Simulation summary

crystal, symmetry, functional, mean Si-site bond distance (CN = 12) [Å]
Sc5Si4, C2/m, r²SCAN, 3.041
Ta2Si3, C2/m, r²SCAN, 2.780